Relaxed structures from a DFT study of an adlayer of CN on Al/Cu-terminated θ-CuAl2(101)

They can include metastable forms and reference structures, such as a clean host or a free molecule. Learned potentials proposed many of the starting structures, and made any amorphous part.

A slab (Al48C8Cu24N8), relaxed in rev-vdW-DF2 with the first 30 atoms held:
88
Lattice="12.0884 0 0 -3.0221 11.6434 0 0 0 22.5" pbc="T T F"
Al 3.979 2.763 6
Al 10.023 2.763 6
Al 0.957 6.644 6
Al 7.001 6.644 6
Al -2.065 10.525 6
Al 3.979 10.525 6
Cu 0 1.254 6.348
Cu 6.044 1.254 6.348
Cu 3.022 5.135 6.348
Cu 9.066 5.135 6.348
Cu 0 9.016 6.348
Cu 6.044 9.016 6.348
Al 0.957 3.626 6.696
Al 7.001 3.626 6.696
Al 3.979 7.507 6.696
Al 10.023 7.507 6.696
Al 0.957 11.388 6.696
Al 7.001 11.388 6.696
Al 2.065 1.235 7.896
Al 8.11 1.235 7.896
Al -0.957 5.116 7.896
Al 5.088 5.116 7.896
Al 2.065 8.997 7.896
Al 8.11 8.997 7.896
Cu 3.022 3.607 8.244
Cu 9.066 3.607 8.244
Cu 0 7.488 8.244
Cu 6.044 7.488 8.244
Cu 3.022 11.369 8.244
Cu 9.066 11.369 8.244
Al 2.025 5.95 8.539
Al 5.115 2.108 8.551
Al 11.117 2.111 8.565
Al 8.04 5.946 8.571
Al -0.998 9.852 8.571
Al 5.09 9.886 8.598
Al 3.966 7.447 9.685
Al 10.057 7.406 9.74
Al 0.986 11.335 9.683
Al 1.047 3.556 9.796
Al 6.961 3.577 9.782
Al 7.034 11.393 9.828
Cu 3.097 1.995 10.097
Cu 2.98 9.808 10.142
Cu 9.058 2.093 10.192
Cu 0.011 5.876 10.152
Cu 5.953 5.974 10.223
Cu 9.017 9.824 10.219
Al 1.014 8.18 10.425
Al 6.999 8.295 10.444
Al 1.06 0.506 10.457
Al 4.025 4.319 10.501
Al 10.129 4.451 10.506
Al 6.979 0.569 10.607
Al 11.274 2.117 11.421
Al 8.101 5.939 11.47
Al -0.962 9.727 11.509
Al 5.075 9.803 11.483
Al 2.103 5.823 11.554
Al 5.095 2.033 11.729
Cu 3.097 0.312 11.949
Cu 3.123 8.131 11.961
Cu 9.131 8.166 11.954
Cu 9.152 0.387 12.061
Cu 0.231 4.297 12.141
Cu 6.071 4.35 12.08
Al 8.253 3.324 12.232
Al 1.638 10.15 12.283
Al 7.8 10.268 12.565
Al 5.009 6.867 12.714
C 3.689 1.965 13.224
C 9.972 7.303 13.37
C 1.797 8.377 13.469
C 8.862 1.532 13.561
C 5.106 4.864 13.633
C 6.957 8.796 13.682
N 2.66 2.185 13.783
Al 0.814 2.548 13.819
N 6.26 7.852 13.825
C 8.748 11.466 13.918
N 8.641 2.607 14.031
Al 0.345 5.973 14.038
N -1.401 6.647 14.043
N 4.359 5.574 14.228
N 1.266 7.613 14.225
N 0.156 0.826 14.308
C 0.635 3.815 15.406
N 0.534 4.953 15.69

A slab (Al48C8Cu24N8), relaxed in rev-vdW-DF2 with the first 30 atoms held:
88
Lattice="12.0884 0 0 -3.0221 11.6434 0 0 0 22.5" pbc="T T F"
Al 3.979 2.763 6
Al 10.023 2.763 6
Al 0.957 6.644 6
Al 7.001 6.644 6
Al -2.065 10.525 6
Al 3.979 10.525 6
Cu 0 1.254 6.348
Cu 6.044 1.254 6.348
Cu 3.022 5.135 6.348
Cu 9.066 5.135 6.348
Cu 0 9.016 6.348
Cu 6.044 9.016 6.348
Al 0.957 3.626 6.696
Al 7.001 3.626 6.696
Al 3.979 7.507 6.696
Al 10.023 7.507 6.696
Al 0.957 11.388 6.696
Al 7.001 11.388 6.696
Al 2.065 1.235 7.896
Al 8.11 1.235 7.896
Al -0.957 5.116 7.896
Al 5.088 5.116 7.896
Al 2.065 8.997 7.896
Al 8.11 8.997 7.896
Cu 3.022 3.607 8.244
Cu 9.066 3.607 8.244
Cu 0 7.488 8.244
Cu 6.044 7.488 8.244
Cu 3.022 11.369 8.244
Cu 9.066 11.369 8.244
Al 5.119 2.101 8.563
Al 11.118 2.102 8.562
Al 8.066 5.939 8.608
Al 2.019 5.987 8.553
Al -0.998 9.855 8.613
Al 5.09 9.871 8.59
Al 10.027 7.457 9.694
Al 0.99 11.331 9.71
Al 1.027 3.598 9.762
Al 6.971 3.569 9.8
Al 3.976 7.438 9.824
Al 7.046 11.353 9.808
Cu 3.076 2.012 10.091
Cu 3.022 9.823 10.14
Cu 9.054 2.064 10.173
Cu 6.024 5.984 10.249
Cu 9.055 9.806 10.232
Cu -0.043 6.026 10.268
Al 10.098 4.443 10.435
Al 7.081 8.262 10.449
Al 0.976 8.351 10.419
Al 1.077 0.485 10.453
Al 4.086 4.321 10.479
Al 7.029 0.581 10.563
Al 11.27 2.079 11.347
Al 2.174 5.883 11.416
Al 5.122 9.79 11.492
Al 8.181 5.956 11.624
Al -0.937 9.771 11.683
Al 5.056 2.025 11.756
Cu 3.11 0.321 11.938
Cu 9.227 0.353 12.046
Cu 0.117 4.349 11.983
Cu 9.286 8.111 12.026
Cu 6.106 4.308 12.074
Cu 3.054 8.255 12.068
Al 8.307 3.322 12.232
Al 2.167 10.715 12.353
Al 7.999 10.324 12.543
Al 5.066 7.017 12.709
Al -0.887 6.879 12.827
C 3.578 2.055 13.212
C 1.641 8.112 13.335
C 8.939 1.51 13.54
Al 0.724 2.59 13.593
C 5.175 4.945 13.595
C 7.192 8.801 13.611
N 2.57 2.398 13.75
N 0.596 7.733 13.753
N 6.424 7.915 13.768
N 8.725 2.591 13.994
N -0.706 5.313 14.036
C 8.837 11.536 13.958
C 3.035 11.133 14.064
N 4.486 5.728 14.166
N 0.137 0.95 14.324
C -0.17 4.278 14.273
N 3.55 11.411 15.075

A slab (Al48C8Cu24N8), relaxed in rev-vdW-DF2 with the first 30 atoms held:
88
Lattice="12.0884 0 0 -3.0221 11.6434 0 0 0 22.5" pbc="T T F"
Al 3.979 2.763 6
Al 10.023 2.763 6
Al 0.957 6.644 6
Al 7.001 6.644 6
Al -2.065 10.525 6
Al 3.979 10.525 6
Cu 0 1.254 6.348
Cu 6.044 1.254 6.348
Cu 3.022 5.135 6.348
Cu 9.066 5.135 6.348
Cu 0 9.016 6.348
Cu 6.044 9.016 6.348
Al 0.957 3.626 6.696
Al 7.001 3.626 6.696
Al 3.979 7.507 6.696
Al 10.023 7.507 6.696
Al 0.957 11.388 6.696
Al 7.001 11.388 6.696
Al 2.065 1.235 7.896
Al 8.11 1.235 7.896
Al -0.957 5.116 7.896
Al 5.088 5.116 7.896
Al 2.065 8.997 7.896
Al 8.11 8.997 7.896
Cu 3.022 3.607 8.244
Cu 9.066 3.607 8.244
Cu 0 7.488 8.244
Cu 6.044 7.488 8.244
Cu 3.022 11.369 8.244
Cu 9.066 11.369 8.244
Al 5.118 2.104 8.564
Al 11.111 2.099 8.56
Al 8.064 5.941 8.608
Al 2.022 5.989 8.562
Al -0.994 9.855 8.621
Al 5.09 9.864 8.589
Al 1.016 3.592 9.734
Al 10.027 7.452 9.686
Al 0.989 11.342 9.712
Al 6.979 3.568 9.8
Al 3.973 7.424 9.838
Al 7.042 11.339 9.815
Cu 3.073 2.022 10.095
Cu 3.022 9.828 10.135
Cu 9.064 2.063 10.174
Cu 6.035 5.983 10.236
Cu 9.061 9.806 10.242
Cu -0.043 6.023 10.278
Al 10.109 4.432 10.438
Al 0.972 8.35 10.423
Al 7.09 8.272 10.438
Al 1.083 0.49 10.455
Al 4.082 4.327 10.489
Al 7.037 0.59 10.564
Al 11.281 2.074 11.372
Al 2.165 5.873 11.441
Al 5.123 9.816 11.492
Al 8.199 5.959 11.627
Al 5.066 2.028 11.748
Al -0.915 9.791 11.699
Cu 3.119 0.346 11.945
Cu 9.257 0.357 12.048
Cu 0.131 4.324 11.97
Cu 9.333 8.111 12.014
Cu 6.114 4.303 12.066
Cu 3.055 8.266 12.051
Al 8.311 3.315 12.239
Al 2.166 10.723 12.347
Al 5.194 7.124 12.55
Al 8.107 10.427 12.593
Al -0.866 6.897 12.865
C 3.62 2.084 13.233
C 1.68 8.096 13.347
C 8.954 1.506 13.544
C 5.247 5.076 13.563
C 6.628 8.17 13.551
Al 0.813 2.734 13.659
N 2.653 2.485 13.803
N 0.629 7.746 13.776
N 7.394 9.048 13.765
C 11.976 0.033 13.969
N 8.735 2.585 14.002
N -0.725 5.378 14.126
N 4.647 5.944 14.11
C 3.025 11.147 14.062
N 0.217 1.09 14.365
C -0.153 4.366 14.364
N 3.53 11.441 15.073

A slab (Al48C10Cu24N10), relaxed in rev-vdW-DF2 with the first 30 atoms held:
92
Lattice="12.0884 0 0 -3.0221 11.6434 0 0 0 22.5" pbc="T T F"
Al 3.979 2.763 6
Al 10.023 2.763 6
Al 0.957 6.644 6
Al 7.001 6.644 6
Al -2.065 10.525 6
Al 3.979 10.525 6
Cu 0 1.254 6.348
Cu 6.044 1.254 6.348
Cu 3.022 5.135 6.348
Cu 9.066 5.135 6.348
Cu 0 9.016 6.348
Cu 6.044 9.016 6.348
Al 0.957 3.626 6.696
Al 7.001 3.626 6.696
Al 3.979 7.507 6.696
Al 10.023 7.507 6.696
Al 0.957 11.388 6.696
Al 7.001 11.388 6.696
Al 2.065 1.235 7.896
Al 8.11 1.235 7.896
Al -0.957 5.116 7.896
Al 5.088 5.116 7.896
Al 2.065 8.997 7.896
Al 8.11 8.997 7.896
Cu 3.022 3.607 8.244
Cu 9.066 3.607 8.244
Cu 0 7.488 8.244
Cu 6.044 7.488 8.244
Cu 3.022 11.369 8.244
Cu 9.066 11.369 8.244
Al 2.047 5.981 8.544
Al -1.042 9.814 8.545
Al 5.114 2.079 8.563
Al 11.153 2.126 8.56
Al 8.06 5.951 8.556
Al 5.101 9.877 8.602
Al 10.05 7.409 9.745
Al 0.933 11.245 9.691
Al 1.057 3.565 9.8
Al 6.971 3.589 9.759
Al 3.945 7.476 9.828
Al 7.055 11.394 9.799
Cu 3.123 1.985 10.105
Cu 0.017 5.897 10.144
Cu 9.119 2.13 10.166
Cu 5.954 5.993 10.193
Cu 3.054 9.851 10.182
Cu 9.048 9.829 10.272
Al 1.122 0.446 10.45
Al 7.161 0.617 10.461
Al 4.027 4.341 10.496
Al 10.161 4.462 10.499
Al 0.987 8.271 10.476
Al 6.922 8.362 10.458
Al 11.357 2.123 11.403
Al 8.098 5.93 11.414
Al 2.09 5.848 11.491
Al -0.975 9.508 11.656
Al 5.091 2.133 11.798
Al 5.114 9.882 11.755
Cu 3.186 0.377 11.951
Cu 9.332 0.503 12.028
Cu 6.13 4.367 12.043
Cu 9.017 8.129 11.955
Cu 3.027 8.219 12.039
Cu 0.195 4.332 12.128
Al 8.306 3.346 12.214
Al 2.436 11.099 12.225
Al 5.084 6.966 12.618
Al 7.926 10.367 12.578
C 3.693 2.326 13.312
C 9.814 7.224 13.377
C -0.241 10.833 13.366
C 8.981 1.608 13.555
C 5.203 4.968 13.585
C 2.028 7.86 13.605
C 4.227 10.443 13.6
C 7.035 8.894 13.668
N -0.593 9.747 13.697
N 6.317 7.958 13.763
N 2.664 2.555 13.85
Al 0.792 2.716 13.85
C 8.829 11.584 13.931
N 8.709 2.669 14.027
N -1.564 6.566 14.05
N 3.273 11.019 14.022
N 4.471 5.72 14.144
Al 0.125 5.791 14.114
N 0.222 0.955 14.306
N 1.333 7.203 14.301
C 0.413 3.861 15.482
N 0.16 4.928 15.918

A slab (Al48C10Cu24N10), relaxed in rev-vdW-DF2 with the first 30 atoms held:
92
Lattice="12.0884 0 0 -3.0221 11.6434 0 0 0 22.5" pbc="T T F"
Al 3.979 2.763 6
Al 10.023 2.763 6
Al 0.957 6.644 6
Al 7.001 6.644 6
Al -2.065 10.525 6
Al 3.979 10.525 6
Cu 0 1.254 6.348
Cu 6.044 1.254 6.348
Cu 3.022 5.135 6.348
Cu 9.066 5.135 6.348
Cu 0 9.016 6.348
Cu 6.044 9.016 6.348
Al 0.957 3.626 6.696
Al 7.001 3.626 6.696
Al 3.979 7.507 6.696
Al 10.023 7.507 6.696
Al 0.957 11.388 6.696
Al 7.001 11.388 6.696
Al 2.065 1.235 7.896
Al 8.11 1.235 7.896
Al -0.957 5.116 7.896
Al 5.088 5.116 7.896
Al 2.065 8.997 7.896
Al 8.11 8.997 7.896
Cu 3.022 3.607 8.244
Cu 9.066 3.607 8.244
Cu 0 7.488 8.244
Cu 6.044 7.488 8.244
Cu 3.022 11.369 8.244
Cu 9.066 11.369 8.244
Al 5.11 2.086 8.554
Al 11.156 2.129 8.566
Al 2.053 5.986 8.552
Al 8.066 5.956 8.557
Al -1.04 9.818 8.55
Al 5.108 9.881 8.595
Al 0.944 11.265 9.687
Al 1.056 3.567 9.798
Al 6.979 3.584 9.762
Al 10.058 7.411 9.751
Al 7.071 11.404 9.825
Al 3.951 7.453 9.858
Cu 3.116 1.993 10.107
Cu 3.003 9.831 10.125
Cu 9.133 2.124 10.181
Cu 0.025 5.899 10.15
Cu 5.967 5.976 10.19
Cu 9.061 9.835 10.283
Al 7.02 8.29 10.42
Al 1.133 0.448 10.468
Al 7.114 0.682 10.453
Al 4.015 4.355 10.507
Al 10.172 4.457 10.507
Al 0.988 8.274 10.482
Al 11.358 2.119 11.415
Al 8.108 5.915 11.438
Al 5.141 9.861 11.447
Al 2.102 5.891 11.504
Al -0.968 9.523 11.664
Al 5.098 2.121 11.765
Cu 3.263 0.356 11.933
Cu 6.133 4.355 12.04
Cu 9.036 8.127 11.974
Cu 9.216 0.437 12.051
Cu 0.23 4.336 12.137
Cu 3.079 8.348 12.068
Al 8.306 3.324 12.23
Al 2.593 11.027 12.306
Al 5.094 7.044 12.628
Al 7.923 10.397 12.569
C 3.741 2.294 13.315
C -0.161 10.82 13.348
C 9.856 7.233 13.388
C 8.925 1.568 13.566
C 5.205 5.002 13.558
C 2.083 7.912 13.601
C 7.047 8.945 13.684
N -0.567 9.763 13.707
N 2.713 2.533 13.848
N 6.321 8.018 13.773
Al 0.845 2.725 13.861
C 8.848 11.609 13.905
N 8.714 2.644 14.031
Al 0.191 5.828 14.12
N 4.483 5.773 14.103
N -1.505 6.585 14.052
N 3.062 11.228 14.075
N 0.25 0.97 14.295
N 1.39 7.251 14.294
C 3.368 11.389 15.207
C 0.489 3.881 15.489
N 0.248 4.957 15.906

A slab (Al48C10Cu24N10), relaxed in rev-vdW-DF2 with the first 30 atoms held:
92
Lattice="12.0884 0 0 -3.0221 11.6434 0 0 0 22.5" pbc="T T F"
Al 3.979 2.763 6
Al 10.023 2.763 6
Al 0.957 6.644 6
Al 7.001 6.644 6
Al -2.065 10.525 6
Al 3.979 10.525 6
Cu 0 1.254 6.348
Cu 6.044 1.254 6.348
Cu 3.022 5.135 6.348
Cu 9.066 5.135 6.348
Cu 0 9.016 6.348
Cu 6.044 9.016 6.348
Al 0.957 3.626 6.696
Al 7.001 3.626 6.696
Al 3.979 7.507 6.696
Al 10.023 7.507 6.696
Al 0.957 11.388 6.696
Al 7.001 11.388 6.696
Al 2.065 1.235 7.896
Al 8.11 1.235 7.896
Al -0.957 5.116 7.896
Al 5.088 5.116 7.896
Al 2.065 8.997 7.896
Al 8.11 8.997 7.896
Cu 3.022 3.607 8.244
Cu 9.066 3.607 8.244
Cu 0 7.488 8.244
Cu 6.044 7.488 8.244
Cu 3.022 11.369 8.244
Cu 9.066 11.369 8.244
Al 2.048 5.981 8.544
Al -1.042 9.815 8.545
Al 5.114 2.079 8.563
Al 11.153 2.126 8.561
Al 8.061 5.951 8.556
Al 5.101 9.878 8.603
Al 10.049 7.41 9.746
Al 0.932 11.247 9.691
Al 1.056 3.566 9.8
Al 6.971 3.589 9.76
Al 3.945 7.477 9.829
Al 7.055 11.395 9.8
Cu 3.122 1.986 10.105
Cu 0.017 5.898 10.144
Cu 9.119 2.131 10.167
Cu 5.953 5.994 10.193
Cu 3.053 9.852 10.182
Cu 9.047 9.83 10.272
Al 1.121 0.447 10.45
Al 7.159 0.619 10.461
Al 4.027 4.341 10.496
Al 10.16 4.463 10.497
Al 0.985 8.273 10.476
Al 6.921 8.363 10.458
Al 11.356 2.126 11.403
Al 8.097 5.932 11.414
Al 2.091 5.849 11.491
Al -0.977 9.51 11.658
Al 5.09 2.135 11.8
Al 5.113 9.883 11.755
Cu 3.186 0.38 11.953
Cu 9.331 0.506 12.028
Cu 6.13 4.368 12.043
Cu 9.014 8.131 11.955
Cu 3.025 8.221 12.04
Cu 0.195 4.334 12.127
Al 8.308 3.348 12.217
Al 2.435 11.102 12.224
Al 5.082 6.966 12.617
Al 7.925 10.369 12.578
C 3.691 2.328 13.315
C 9.811 7.225 13.376
C -0.243 10.837 13.366
C 8.981 1.61 13.555
C 5.202 4.97 13.583
C 2.025 7.864 13.605
C 4.226 10.444 13.599
C 7.033 8.896 13.667
N -0.596 9.751 13.699
N 6.315 7.96 13.761
N 2.661 2.555 13.851
Al 0.79 2.718 13.85
C 8.826 11.586 13.932
N 8.711 2.67 14.03
N -1.568 6.567 14.049
N 3.273 11.022 14.022
N 4.468 5.721 14.142
Al 0.122 5.793 14.114
N 0.218 0.958 14.307
N 1.329 7.206 14.299
C 0.411 3.865 15.482
N 0.157 4.931 15.917

A slab (Al48C10Cu24N10), relaxed in rev-vdW-DF2 with the first 30 atoms held:
92
Lattice="12.0884 0 0 -3.0221 11.6434 0 0 0 22.5" pbc="T T F"
Al 3.979 2.763 6
Al 10.023 2.763 6
Al 0.957 6.644 6
Al 7.001 6.644 6
Al -2.065 10.525 6
Al 3.979 10.525 6
Cu 0 1.254 6.348
Cu 6.044 1.254 6.348
Cu 3.022 5.135 6.348
Cu 9.066 5.135 6.348
Cu 0 9.016 6.348
Cu 6.044 9.016 6.348
Al 0.957 3.626 6.696
Al 7.001 3.626 6.696
Al 3.979 7.507 6.696
Al 10.023 7.507 6.696
Al 0.957 11.388 6.696
Al 7.001 11.388 6.696
Al 2.065 1.235 7.896
Al 8.11 1.235 7.896
Al -0.957 5.116 7.896
Al 5.088 5.116 7.896
Al 2.065 8.997 7.896
Al 8.11 8.997 7.896
Cu 3.022 3.607 8.244
Cu 9.066 3.607 8.244
Cu 0 7.488 8.244
Cu 6.044 7.488 8.244
Cu 3.022 11.369 8.244
Cu 9.066 11.369 8.244
Al 2.013 5.949 8.544
Al 8.076 5.963 8.541
Al 5.109 2.084 8.554
Al 11.166 2.123 8.582
Al -1.033 9.816 8.555
Al 5.111 9.876 8.598
Al 6.976 3.584 9.742
Al 3.882 7.501 9.663
Al 0.949 11.273 9.695
Al 1.062 3.556 9.837
Al 10.05 7.421 9.775
Al 7.045 11.36 9.861
Cu 3.12 2.003 10.107
Cu 9.121 2.127 10.149
Cu 5.958 5.951 10.113
Cu 0.015 5.902 10.161
Cu 3.044 9.859 10.159
Cu 9.036 9.82 10.268
Al 1.121 0.462 10.455
Al 7.144 0.642 10.497
Al 4.017 4.352 10.53
Al 10.169 4.46 10.504
Al 0.922 8.308 10.458
Al 6.901 8.319 10.505
Al 11.353 2.132 11.439
Al 8.106 5.93 11.39
Al 2.093 5.925 11.495
Al -1.015 9.53 11.691
Al 5.103 2.135 11.794
Al 5.061 9.786 11.798
Cu 3.226 0.394 11.925
Cu 9.277 0.511 12.022
Cu 6.143 4.37 12.029
Cu 8.959 8.152 11.986
Cu 2.911 8.358 12.049
Cu 0.194 4.369 12.148
Al 8.303 3.311 12.21
Al 4.883 6.927 12.153
Al 2.501 11.046 12.297
Al 8.106 10.514 12.584
C -0.193 10.87 13.349
C 3.799 2.403 13.366
C 9.743 7.283 13.432
C 8.937 1.581 13.577
C 5.601 5.342 13.587
C 1.987 7.913 13.625
C 6.054 9.711 13.594
N -0.592 9.805 13.698
C 12.007 0.179 13.841
N 2.798 2.71 13.915
Al 0.935 2.913 13.919
N 8.69 2.658 14.024
N 5.12 6.335 14.039
Al 0.063 5.858 14.141
N -1.625 6.626 14.095
N 7.129 9.576 14.084
C 3.052 11.311 14.154
N 0.348 1.158 14.326
N 1.295 7.253 14.318
N 3.376 11.529 15.254
C 0.497 4.019 15.557
N 0.138 5.059 15.98

A slab (Al48C10Cu24N10), relaxed in rev-vdW-DF2 with the first 30 atoms held:
92
Lattice="12.0884 0 0 -3.0221 11.6434 0 0 0 22.5" pbc="T T F"
Al 3.979 2.763 6
Al 10.023 2.763 6
Al 0.957 6.644 6
Al 7.001 6.644 6
Al -2.065 10.525 6
Al 3.979 10.525 6
Cu 0 1.254 6.348
Cu 6.044 1.254 6.348
Cu 3.022 5.135 6.348
Cu 9.066 5.135 6.348
Cu 0 9.016 6.348
Cu 6.044 9.016 6.348
Al 0.957 3.626 6.696
Al 7.001 3.626 6.696
Al 3.979 7.507 6.696
Al 10.023 7.507 6.696
Al 0.957 11.388 6.696
Al 7.001 11.388 6.696
Al 2.065 1.235 7.896
Al 8.11 1.235 7.896
Al -0.957 5.116 7.896
Al 5.088 5.116 7.896
Al 2.065 8.997 7.896
Al 8.11 8.997 7.896
Cu 3.022 3.607 8.244
Cu 9.066 3.607 8.244
Cu 0 7.488 8.244
Cu 6.044 7.488 8.244
Cu 3.022 11.369 8.244
Cu 9.066 11.369 8.244
Al 5.081 2.08 8.549
Al 11.113 2.075 8.569
Al 2.024 5.961 8.561
Al 8.081 5.955 8.568
Al -1.046 9.79 8.583
Al 5.101 9.864 8.578
Al 0.954 11.295 9.621
Al 1.019 3.563 9.694
Al 6.956 3.566 9.723
Al 3.922 7.498 9.695
Al 9.988 7.408 9.825
Al 7.012 11.307 9.861
Cu 3.095 1.999 10.147
Cu 9.079 2.102 10.124
Cu -0.016 5.999 10.25
Cu 6.04 5.954 10.169
Cu 9.034 9.809 10.242
Cu 3.064 9.88 10.161
Al 1.105 0.488 10.421
Al 0.99 8.371 10.4
Al 7.104 0.628 10.525
Al 4.077 4.299 10.495
Al 10.082 4.465 10.494
Al 7.003 8.294 10.49
Al 11.3 2.073 11.39
Al 2.174 5.889 11.432
Al 8.088 5.87 11.634
Al -0.945 9.71 11.639
Al 5.144 9.727 11.844
Cu 3.213 0.272 11.87
Al 4.99 2.081 11.94
Cu 0.196 4.275 11.912
Cu 9.248 0.514 12.016
Cu 6.101 4.284 12.023
Cu 3.009 8.33 12.014
Cu 9.258 8.233 12.102
Al 8.234 3.196 12.211
Al 4.93 6.883 12.204
Al 2.497 10.993 12.34
Al 8.384 10.8 12.507
Al -0.669 7.009 12.658
C 8.322 6.811 13.395
C 1.756 8.101 13.4
C -0.188 10.925 13.439
C 8.932 1.545 13.612
C 3.791 2.531 13.576
C 5.507 5.208 13.593
C 6.925 9.988 13.634
Al 0.981 3.108 13.816
N 0.696 7.762 13.801
N 5.851 9.514 13.776
C 0.035 0.423 13.91
N 8.661 2.621 14.045
N -0.865 5.564 14.006
N 2.82 2.948 14.103
N 5.004 6.181 14.06
N 8.616 7.623 14.206
C 3.087 11.341 14.165
N 0.361 1.438 14.401
C -0.238 4.629 14.366
N -0.476 10.448 14.476
N 6.45 0.016 15.235

A slab (Al48C10Cu24N10), relaxed in rev-vdW-DF2 with the first 30 atoms held:
92
Lattice="12.0884 0 0 -3.0221 11.6434 0 0 0 22.5" pbc="T T F"
Al 3.979 2.763 6
Al 10.023 2.763 6
Al 0.957 6.644 6
Al 7.001 6.644 6
Al -2.065 10.525 6
Al 3.979 10.525 6
Cu 0 1.254 6.348
Cu 6.044 1.254 6.348
Cu 3.022 5.135 6.348
Cu 9.066 5.135 6.348
Cu 0 9.016 6.348
Cu 6.044 9.016 6.348
Al 0.957 3.626 6.696
Al 7.001 3.626 6.696
Al 3.979 7.507 6.696
Al 10.023 7.507 6.696
Al 0.957 11.388 6.696
Al 7.001 11.388 6.696
Al 2.065 1.235 7.896
Al 8.11 1.235 7.896
Al -0.957 5.116 7.896
Al 5.088 5.116 7.896
Al 2.065 8.997 7.896
Al 8.11 8.997 7.896
Cu 3.022 3.607 8.244
Cu 9.066 3.607 8.244
Cu 0 7.488 8.244
Cu 6.044 7.488 8.244
Cu 3.022 11.369 8.244
Cu 9.066 11.369 8.244
Al 5.081 2.079 8.548
Al 11.112 2.072 8.56
Al 2.022 5.961 8.556
Al 8.084 5.958 8.56
Al -1.045 9.793 8.592
Al 5.116 9.871 8.58
Al 1.011 3.563 9.681
Al 6.957 3.57 9.714
Al 3.923 7.497 9.689
Al 0.957 11.3 9.651
Al 9.983 7.409 9.816
Al 7.035 11.31 9.867
Cu 3.087 2.013 10.138
Cu 9.082 2.099 10.121
Cu 3.067 9.868 10.143
Cu -0.02 6.002 10.232
Cu 6.045 5.954 10.164
Cu 9.059 9.812 10.296
Al 1.115 0.462 10.449
Al 0.939 8.406 10.427
Al 7.101 0.636 10.497
Al 4.074 4.309 10.489
Al 10.083 4.458 10.492
Al 7.007 8.29 10.491
Al 11.315 2.074 11.377
Al 2.165 5.894 11.414
Al 8.091 5.851 11.638
Al -0.972 9.664 11.773
Al 5.143 9.728 11.836
Cu 3.225 0.327 11.881
Al 5.003 2.103 11.921
Cu 0.194 4.292 11.899
Cu 9.229 0.502 12
Cu 6.106 4.289 12.017
Cu 3.007 8.328 11.994
Cu 9.215 8.169 12.097
Al 8.227 3.178 12.206
Al 4.917 6.865 12.198
Al 2.514 11.006 12.301
Al 8.248 10.713 12.565
Al -0.676 6.949 12.669
C 8.305 6.771 13.413
C 1.783 8.037 13.395
C -0.257 10.982 13.41
C 8.903 1.52 13.598
C 3.784 2.521 13.558
C 5.488 5.194 13.588
C 6.8 9.859 13.673
Al 0.963 3.056 13.772
N 0.742 7.645 13.797
N 5.72 9.412 13.845
N 11.956 0.207 13.979
N 8.637 2.591 14.048
N -0.901 5.5 14.021
N -0.753 10.069 13.984
N 2.797 2.909 14.082
N 4.959 6.154 14.053
C 3.007 11.335 14.158
C 0.266 1.268 14.271
C -0.262 4.555 14.332
N 8.551 7.57 14.252
N 6.284 0.006 15.253

A slab (Al48C10Cu24N10), relaxed in rev-vdW-DF2 with the first 30 atoms held:
92
Lattice="12.0884 0 0 -3.0221 11.6434 0 0 0 22.5" pbc="T T F"
Al 3.979 2.763 6
Al 10.023 2.763 6
Al 0.957 6.644 6
Al 7.001 6.644 6
Al -2.065 10.525 6
Al 3.979 10.525 6
Cu 0 1.254 6.348
Cu 6.044 1.254 6.348
Cu 3.022 5.135 6.348
Cu 9.066 5.135 6.348
Cu 0 9.016 6.348
Cu 6.044 9.016 6.348
Al 0.957 3.626 6.696
Al 7.001 3.626 6.696
Al 3.979 7.507 6.696
Al 10.023 7.507 6.696
Al 0.957 11.388 6.696
Al 7.001 11.388 6.696
Al 2.065 1.235 7.896
Al 8.11 1.235 7.896
Al -0.957 5.116 7.896
Al 5.088 5.116 7.896
Al 2.065 8.997 7.896
Al 8.11 8.997 7.896
Cu 3.022 3.607 8.244
Cu 9.066 3.607 8.244
Cu 0 7.488 8.244
Cu 6.044 7.488 8.244
Cu 3.022 11.369 8.244
Cu 9.066 11.369 8.244
Al 5.074 2.071 8.551
Al 11.089 2.066 8.569
Al 2.026 5.964 8.569
Al 8.08 5.959 8.56
Al -1.042 9.794 8.586
Al 5.104 9.866 8.57
Al 0.957 11.29 9.649
Al 1.007 3.553 9.683
Al 6.964 3.582 9.653
Al 3.935 7.52 9.684
Al 9.977 7.412 9.809
Al 7.01 11.301 9.863
Cu 3.09 2.002 10.15
Cu 9.047 2.122 10.15
Cu 6.042 5.94 10.143
Cu -0.046 5.989 10.241
Cu 3.064 9.872 10.165
Cu 9.058 9.816 10.278
Al 1.109 0.477 10.448
Al 0.955 8.387 10.427
Al 7.086 0.644 10.488
Al 4.056 4.29 10.478
Al 10.03 4.464 10.525
Al 7.018 8.272 10.479
Al 11.274 2.063 11.384
Al 2.115 5.863 11.434
Al 8.043 5.837 11.672
Al -0.972 9.668 11.745
Al 5.146 9.646 11.816
Cu 3.237 0.309 11.886
Cu 0.158 4.26 11.895
Cu 9.203 0.489 12
Al 4.973 2.128 12.009
Cu 6.027 4.331 12.007
Cu 3.018 8.282 11.999
Al 4.766 6.624 12.145
Cu 9.212 8.176 12.089
Al 8.079 3.141 12.257
Al 2.529 11.025 12.307
Al 8.298 10.771 12.511
Al -0.685 6.969 12.693
C 8.277 6.797 13.418
C 1.778 8.069 13.403
C -0.297 10.984 13.412
C 8.873 1.49 13.607
C 3.724 2.558 13.609
C 6.856 9.914 13.629
Al 0.895 3.097 13.826
C 5.218 5.578 13.754
N 0.728 7.697 13.801
N 5.794 9.411 13.768
C -0.074 0.411 13.913
N -0.815 10.12 14.036
N 8.589 2.549 14.069
N 2.732 2.94 14.12
N -0.924 5.561 14.069
N 8.567 7.61 14.228
C 3.043 11.234 14.173
N 0.272 1.421 14.403
C -0.309 4.613 14.412
N 5.534 4.899 14.658
N 3.326 11.444 15.286
